DFT results

orthorhombic FeSbF8 [Cmme] was studied in DFT-PBE, where its largest atomic moment equals 3.84 μB, its magnetisation equals 0.00 T and its lead of parallel spins over the best other order equals -199 meV per magnetic atom.
tetragonal Cs2MoCl4 [P4/mmm] was studied in hybrid DFT (HSE06), where its largest atomic moment equals 2.57 μB, its magnetisation equals 0.00 T and its lead of parallel spins over the best other order equals -48 meV per magnetic atom.